First-principles data

Rb2P3 (Fmmm), neutral P vacancy (site 2 of 2), 30-atom cell; DFT-LDA; net μ_spin per cell: 1 μ_B; highest spin moment of any atom: 0.338 μ_B
AgTeI (No. 12), (100)-oriented surface, thickness t = 10.9 Å; TM (remark: doubtful: it includes the strain energy of another functional's geometry); specific surface energy: 0.19 J/m²
ReSeTe, neutral vacant Se site (Va_Se) (site 1 of 2) in a sheet, simulation box of 36 atoms; DFT (PBEsol); ionization potential (IP): 4.63 eV
MgSc3Ir2 (No. 123), Ca atom occupying a Mg lattice site (Ca_Mg), 1 out of 4; optB88-vdW; density of states N(E) averaged over approximately EF ± 0.4 eV: 0.672 states/eV per atom
MoPt5 (No. 189); DFT (PBEsol); C33: 449.9 GPa; C44: 43.22 GPa; ν (Hill average): 0.381; longitudinal sound speed in the polycrystalline material: 4.494 km s⁻¹; transverse sound velocity vt of the polycrystalline aggregate: 1.972 km s⁻¹; Debye characteristic temperature from elastic data: 268.7 K
Cu8In3Sn (Cm), neutral In vacancy (next to 12 Cu and 4 In), 36-atom cell; DFT (PBEsol); mean outward displacement of first-shell atoms from the defect site: -0.087 Å; largest atomic shift in the host crystal: 0.838 Å
Ca2IrSi (No. 160); BEEF-vdW; density of states N(E) averaged over approximately EF ± 0.4 eV: 0.759 states/eV per atom
RuRhPtAl3 (No. 38), neutral vacant Al site (Va_Al) (next to 6 Al, 2 Pt, 4 Rh and 2 Ru), simulation box of 24 atoms; HISS; density of states N(E) averaged over approximately EF ± 0.4 eV: 0.144 states/eV per atom
LaAgOSe (No. 129), (100)-oriented surface, thickness t = 10.2 Å; HISS; calculated E_gap: 1.91 eV
V6SnGe (No. 200), Sb atom occupying a Sn lattice site (Sb_Sn), 1 out of 4; DFT (PBEsol); density of states N(E) averaged over approximately EF ± 0.4 eV: 1.266 states/eV per atom
Ta4ZnGaC2 (No. 187), Sn atom occupying a Ga lattice site (Sn_Ga), 1 out of 4; TM; density of states N(E) averaged over approximately EF ± 0.4 eV: 0.384 states/eV per atom
V2IrC (No. 194); PET-OMat-S (machine-learned potential); E_f: -0.58 eV per atom
CdZn4SeTe4 (No. 160); DFT (PBEsol); CBM effective mass: 0.08 mₑ
B20 PtAl (P213), Cr substituting for Pt, 1 in 32; r2SCAN meta-GGA (remark: doubtful); substitutional energy: 1.86 eV
Ti2Co2Cu (P4/mbm), (100) surface, 10.0 Å film; vdW-DF-cx; work function: 3.47 eV
CsAcSSe (No. 160), (11-20)-oriented surface, thickness t = 8.9 Å; sX-LDA; calculated E_gap: 2.66 eV